C28H24N2O4S4 (P-1) was studied in r2SCAN+rVV10 (remark: doubtful), where its CBM effective mass equals 2.14 m₀. Na2Li2MgZnTe4 (Cm) (uniaxially strained by +3.6% along [010], zero transverse strain) was studied in HSE06 hybrid DFT, where its CBM effective mass equals 0.19 m₀. Within r2SCAN meta-GGA, Mg3SnSi2O8 (C2/m) (-2% (100) biaxial strain) is found to have a CBM effective mass of 1.92 m₀. CsRbO2 (C2) (C2 ordering, 62% unlike pairs) was studied in r2SCAN meta-GGA, where its CBM effective mass equals 1.09 m₀. Within TM, PbCd2ZnSe4 (P1) is found to have a CBM effective mass of 0.37 m₀. Within HSE06 hybrid DFT, Pb5HgS6 (C2/m) (+1.6% (001) biaxial strain) is found to have a CBM effective mass of 0.22 m₀. Zn2SSe (Cm) (uniaxially strained by +1% along [100], zero transverse strain) was studied in r2SCAN meta-GGA, where its CBM effective mass equals 0.16 m₀. Within PBEsol+D3(BJ), NaCaLuH6 (P-6) ((11-20) plane strained biaxially by +1.6%, remaining dimensions unchanged) is found to have a CBM effective mass of 1.04 m₀.